Computed values

1. Pd5BiAs (P4/mmm, no. 123), neutral antisite Bi on the Pd sublattice (BiPd) (11-fold site), 28-atom cell: DFT (LDA) N(E) within ~0.4 eV of EF 0.525 states/eV per atom
2. Hf2TaS5Te (P3m1, no. 156), P dopant on a S site (PS) (site 4 of 5), 1 in 20: rev-vdW-DF2 N(E) within ~0.4 eV of EF 0.380 states/eV per atom